orthorhombic lead hafnate in Pbam by rVV10 -> ΔEf -2.73 eV/atom